Task: estimate the PBEsol+DMFT result for Ni2AgAuSe8 (C2/m, monoclinic).
Answer: largest persistent d-electron local moment in the paramagnet 0.177 μB, largest unscreened (instantaneous) d-shell local moment 1.095 μB and quasiparticle mass renormalisation 1.197

Q: What does PBEsol+DMFT give for RhC6N6H3 (P-31m, trigonal)?
A: The largest persistent d-electron local moment in the paramagnet is 0.033 μB and the largest unscreened (instantaneous) d-shell local moment is 1.214 μB.

Q: What does PBEsol+DMFT give for PdPtBi2O8 (P2/m, monoclinic) (on the lattice of NiPtBi2O8)?
A: The largest persistent d-electron local moment in the paramagnet is 0.352 μB, the largest unscreened (instantaneous) d-shell local moment is 1.151 μB and the quasiparticle mass renormalisation is 1.319.

Q: What does PBEsol+DMFT give for In3Ag2Co2Sb3 (P3m1) (on the lattice of In3Cu2Co2Sb3)?
A: The largest persistent d-electron local moment in the paramagnet is 0.125 μB, the largest unscreened (instantaneous) d-shell local moment is 1.333 μB and the quasiparticle mass renormalisation is 1.188.

Task: estimate the PBEsol+DMFT result for CoNi (Pmma, orthorhombic) (at 5 GPa).
Answer: largest persistent d-electron local moment in the paramagnet 0.961 μB, largest unscreened (instantaneous) d-shell local moment 1.649 μB and quasiparticle mass renormalisation 2.348

Task: estimate the PBEsol+DMFT result for LiScPdGe (P4/nmm, tetragonal).
Answer: largest persistent d-electron local moment in the paramagnet 0.017 μB, largest unscreened (instantaneous) d-shell local moment 0.768 μB and quasiparticle mass renormalisation 1.004

Q: What does PBEsol+DMFT give for Fe6CN2 (P-31m) (at 20 GPa)?
A: The largest persistent d-electron local moment in the paramagnet is 0.664 μB, the largest unscreened (instantaneous) d-shell local moment is 1.896 μB and the quasiparticle mass renormalisation is 1.929.

Q: What does PBEsol+DMFT give for LaFeIrGa2 (I-4m2, tetragonal) (on the lattice of LaFeIrSi2)?
A: The largest persistent d-electron local moment in the paramagnet is 1.457 μB, the largest unscreened (instantaneous) d-shell local moment is 2.173 μB and the quasiparticle mass renormalisation is 2.370.

Task: estimate the PBEsol+DMFT result for ReNiSn (P-43m, cubic).
Answer: largest persistent d-electron local moment in the paramagnet 0.062 μB, largest unscreened (instantaneous) d-shell local moment 1.029 μB and quasiparticle mass renormalisation 1.082

Q: What does PBEsol+DMFT give for LaMnSiN (P4/nmm, tetragonal) (-3.6% uniaxial strain along [001])?
A: The largest persistent d-electron local moment in the paramagnet is 1.442 μB, the largest unscreened (instantaneous) d-shell local moment is 2.338 μB and the quasiparticle mass renormalisation is 3.677.

Task: estimate the PBEsol+DMFT result for Mn2FeAs (F-43m, cubic) (+2% biaxial strain in the (110) plane).
Answer: largest persistent d-electron local moment in the paramagnet 2.829 μB and largest unscreened (instantaneous) d-shell local moment 3.123 μB

Q: What does PBEsol+DMFT give for Nd2MnRePb2 (P-4m2, tetragonal)?
A: The largest persistent d-electron local moment in the paramagnet is 3.272 μB and the largest unscreened (instantaneous) d-shell local moment is 3.480 μB.

Q: What does PBEsol+DMFT give for FeTe (I4/m, tetragonal)?
A: The largest persistent d-electron local moment in the paramagnet is 2.146 μB and the largest unscreened (instantaneous) d-shell local moment is 2.540 μB.

Task: estimate the PBEsol+DMFT result for PtFe2Ni5 (Cmmm, orthorhombic).
Answer: largest persistent d-electron local moment in the paramagnet 2.585 μB and largest unscreened (instantaneous) d-shell local moment 2.791 μB

Task: estimate the PBEsol+DMFT result for Fe3Co2 (P-3m1) (-4.5% biaxial strain in the (0001) plane).
Answer: largest persistent d-electron local moment in the paramagnet 2.235 μB and largest unscreened (instantaneous) d-shell local moment 2.556 μB

Q: What does PBEsol+DMFT give for RuFe2ZnC (P4/mmm, tetragonal) (+2.4% uniaxial strain along [001])?
A: The largest persistent d-electron local moment in the paramagnet is 1.394 μB, the largest unscreened (instantaneous) d-shell local moment is 2.088 μB and the quasiparticle mass renormalisation is 3.722.

Task: estimate the PBEsol+DMFT result for LaY2Co2B2O3 (I4/mmm, tetragonal).
Answer: largest persistent d-electron local moment in the paramagnet 0.080 μB, largest unscreened (instantaneous) d-shell local moment 1.341 μB and quasiparticle mass renormalisation 1.101

Task: estimate the PBEsol+DMFT result for ScPd2 (Fd-3m, cubic).
Answer: largest persistent d-electron local moment in the paramagnet 0.000 μB, largest unscreened (instantaneous) d-shell local moment 0.694 μB and quasiparticle mass renormalisation 1.013

Q: What does PBEsol+DMFT give for MoSn2S4Se2 (C2/m, monoclinic) (+1% biaxial strain in the (001) plane)?
A: The largest persistent d-electron local moment in the paramagnet is 1.431 μB and the largest unscreened (instantaneous) d-shell local moment is 2.194 μB.

Task: estimate the PBEsol+DMFT result for RbMnSb (P4/nmm, tetragonal) (on the lattice of RbMnBi).
Answer: largest persistent d-electron local moment in the paramagnet 3.929 μB and largest unscreened (instantaneous) d-shell local moment 4.009 μB

Q: What does PBEsol+DMFT give for Mn2Fe3Co3 (R-3m, rhombohedral)?
A: The largest persistent d-electron local moment in the paramagnet is 1.040 μB, the largest unscreened (instantaneous) d-shell local moment is 2.141 μB and the quasiparticle mass renormalisation is 1.852.

Task: estimate the PBEsol+DMFT result for RhBiSe (P213, cubic) (at 3 GPa).
Answer: largest persistent d-electron local moment in the paramagnet 0.031 μB and largest unscreened (instantaneous) d-shell local moment 1.162 μB

Q: What does PBEsol+DMFT give for K2NbCl2Br4 (C2/m, monoclinic) (at 1 GPa)?
A: The largest persistent d-electron local moment in the paramagnet is 0.929 μB and the largest unscreened (instantaneous) d-shell local moment is 1.651 μB.

Q: What does PBEsol+DMFT give for WMo2O8 (C2/m)?
A: The largest persistent d-electron local moment in the paramagnet is 0.104 μB, the largest unscreened (instantaneous) d-shell local moment is 1.591 μB and the quasiparticle mass renormalisation is 1.071.